Computed values

1. substitutional Ti at the Al site of the Σ5 (310)[001] symmetric tilt grain boundary in CsCl-type RuAl, solute on the Al site 0.9 Å away from the interface plane, boundary area of 0.84 nm² per solute atom: r2SCAN meta-GGA (remark: not checked against measurements) segregation energy relative to a substitutional site in bulk RuAl (negative = favorable segregation) 0.66 eV